DFT results

| formula | symmetry | functional | length of lattice vector a [Å] | cell length b [Å] | c-axis length [Å] |
|---|---|---|---|---|---|
| IrCoCu2Al4 | Cmm2 | PBE | 5.068 | 8.035 | 5.155 |